Calculated properties

Sb<sub>2</sub>Te<sub>3</sub>, knocked-on tellurium atom, tetradymite structure, bonded to 3 Sb, 140-atom cell at 0 K, at r2SCAN+rVV10's lattice, kicked about 3° off the line of one of its bonds, away from that neighbour, 86° from pointing at a bonded neighbour, 122° from the c axis, on a line that passes 1.2 Å from the Te atom 3.7 Å ahead; r2SCAN molecular dynamics (remark: not checked against measurements); threshold displacement energy for any permanent damage: 11.4 eV; TDE for Frenkel pair production (PKA or any other atom): 11.4 eV
a single Sb adatom on bare Si(100), with buckled dimers (p(2×2)); rev-vdW-DF2 (remark: the same calculation in r2SCAN+rVV10 missed its lab check on barriers; the search for paths was incomplete; the adatom is metastable, as it's lower once it enters or rearranges the surface); ΔE<sub>hop</sub>, easy direction: 0.368 eV
the reaction AlH3(N(CH3)3)* → AlH2(N(CH3)3)* + H* on Mo(110) precovered with 2.9 (CH3)3CN per nm², 1.75 nm² cell; r2SCAN+rVV10//rev-vdW-DF2 (remark: the same calculation in rev-vdW-DF2 missed its lab check on clean surfaces' barriers; it may split as it lands); activation energy (E<sub>a</sub>) relative to the adsorbed reactant state: 0.20 eV
amorphous In-Ga oxide (In:Ga = 3:1), In atom (bonded to 6 O at 2.11 to 2.41 Å), defect-free, quenched sample 8; r2SCAN with semicore states (remark: such values missed their lab check, which had only other elements; a learned potential made the glass); ¹¹⁵In C_Q: -153 MHz
3C-SiC (space group F-43m), Ag on Si's site, net spin 2 μB at charge +1 and 3 μB at charge 0; r²SCAN (remark: such energies were too low in their lab check); vertical transition energy for radiative electron capture, initial charge state +1: 1.36 eV; E<sub>opt</sub> (vertical), electron photoionization to the conduction band from charge 0: 1.67 eV; E<sub>abs</sub> for hole photoemission to the valence band from q = +1 (vertical): 0.37 eV
bare TiN(100), N atom (in C2H6N; bonded to 2 C, and to 2 Ti of the surface) of the adsorbed product of the step Hf(NMe2)3* → Hf(NMe2)2* + NMe2* (earlier: Hf(NMe2)4 dissociates at its bond to NMe2), coverage 0.86 per nm²; RPBE ΔSCF on r2SCAN+rVV10 geometries (remark: its lab check passed, but had no case like this; the program warned about the relaxation's electronic state; the product may have lower forms); N 1s core-level binding energy (CLBE, Fermi-level reference, aligned to one measured peak): 397.82 eV; N 1s BE shift from the substrate signal: 0.60 eV
inward transport of atomic nitrogen at the silicon-terminated (112) facet of WSi<sub>2</sub> in its tetragonal form, the most weakly bound atom of an adsorbed layer of 9.7 N atoms/nm² (8 per cell), with the others left on the surface, from its most stable site up to 2.15 Å deep to that 2.15 to 4.3 Å deep; RPBE + harmonic transition-state theory on rescaled rev-vdW-DF2 geometries and vibrations (remark: not checked against measurements; the layer reconstructs the surface, and other reconstructions may be lower); log₁₀ rate constant (s⁻¹) at 200 °C: -19.0; log₁₀ rate constant (s⁻¹) at 300 °C: -13.4; log₁₀ rate constant (s⁻¹) at 400 °C: -9.5
a free-standing (101) film of 6 cation layers cut from tetragonal (P42/nmc) Hf0.5Zr0.5O2, indexed on a 3.6 × 3.6 × 5.2 Å cell, Hf and Zr in alternate planes, 1×2 cell, bare, doped with 2 La for Hf and 1 O vacancy per 90 Å² cell, dopants in the outermost cation layer at the face with the lower vacuum level before doping; r2SCAN on r2SCAN+rVV10 geometries (remark: not checked against measurements); E<sub>sol</sub> (from h-La<sub>2</sub>O<sub>3</sub>, releasing m-HfO<sub>2</sub>): -1.531 eV per La; vacuum-level offset relative to its undoped value (high-E<sub>vac</sub> face minus low-E<sub>vac</sub> face, labelled prior to doping): 0.67 eV
alpha-Al<sub>2</sub>O<sub>3</sub>, Y<sub>Al</sub>-Ga<sub>Al</sub> associate, charge -1, spin 1/2, about C1 symmetry, nucleus: O with 3 Al at 1.82 to 2.01 Å, 2.27 Å from the atom with the most spin; PBEsol on HSE06 geometries (remark: this charge is never the stable one); ¹⁷O isotropic hyperfine coupling constant: -75.6 MHz; electron–nuclear dipolar coupling constant T for ¹⁷O (A∥ = A<sub>iso</sub> + 2T): -8.08 MHz; ¹⁷O C<sub>Q</sub>: 1.89 MHz; Voronoi atomic spin population ρ: 0.062 electrons
DEZ precursor on the otherwise clean ZrN(100) surface, coverage 0.73 per nm², intact; r2SCAN+rVV10; Q<sub>Bader</sub>(adsorbate), net: -0.36 e; change in work function on adsorption (ΔΦ): 0.27 eV
cubic Sc2O3 (space group Ia-3), Mg on Sc's site next to Mg on Sc's site, in its lowest form at each charge; HSE06 (remark: not checked against measurements); lowest eigenvalue of the elastic dipole tensor in charge state 0 (positive for lattice expansion): -8.8 eV; intermediate eigenvalue of the elastic dipole tensor in charge state 0 (positive for lattice expansion): -1.0 eV; largest principal value of the elastic dipole tensor in charge state 0 (positive for lattice expansion): 3.3 eV
adsorbed Nb cluster of size n = 5 on Ir(111), lowest form found, unreacted with the surface; PBEsol (remark: the same calculation in r2SCAN+rVV10 missed its lab check; the program warned about an electronic state); E<sub>b</sub>/n relative to isolated gas-phase atoms (positive = bound): 7.52 eV
alpha-quartz SiO2 (space group P3221), S on O's site next to Sn on Si's site, charge +1, spin 1/2, about C1 symmetry, nucleus: Sn with 3 O at 1.88 to 1.91 Å and 1 S at 2.45 Å, part of the defect, 2.45 Å from the atom with the most spin; HSE06; Voronoi atomic spin population ρ: -0.005 electrons; s-orbital spin population in the atom's PAW sphere: -0.004 electrons; net p-electron spin within the atom's projector augmented-wave sphere: -0.008 electrons; f-projected spin magnetization within the atom's PAW sphere: 0.002 electrons
aqueous-phase [Ce(C<sub>4</sub>H<sub>4</sub>O<sub>6</sub>)(OH)(H<sub>2</sub>O)<sub>4</sub>]+, dodecahedral, singlet, ligand bound by 1 alcohol OH and 2 carboxyl O, protonated at alcohol O and coordinated alcohol O; ligand, in any protonation state: L-tartrate; B3LYP-D4/C-PCM with no outer waters; shortest cerium–carboxyl oxygen bond length: 2.282 angstrom; length of the longest cerium–carboxyl oxygen bond: 2.339 angstrom; Ce–ligand alcohol OH bond length: 2.594 angstrom; d(Ce–OH): 2.074 angstrom; length of the shortest Ce–OH₂ bond: 2.507 angstrom; largest Ce–O<sub>w</sub> bond distance: 2.547 angstrom
amorphous indium gallium zinc oxide with an atomic ratio of In:Ga:Zn = 2:3:1, Ga atom (bonded to 4 O; 3.09 Å from the defect) at interstitial H (charge -1; as H on metal; nearest metals Zn at 1.6 Å, Zn at 1.8 Å, In at 2.6 Å, Ga at 3.1 Å and Ga at 3.4 Å); r²SCAN (remark: such values missed their lab check; a learned potential made the glass; usually not the lowest form at this charge; includes a lasting rearrangement of the glass); ⁷¹Ga NMR quadrupolar coupling parameter C_Q: 18.9 MHz; quadrupolar asymmetry parameter η<sub>Q</sub>: 0.43
B1-phase AlN with Li occupying 8.33% and P occupying 8.33% of cation sites, stress-free, one quasi-random Al40Li4P4N48 cell; LDA (remark: not checked against measurements); cell parameter a: 3.998 angstrom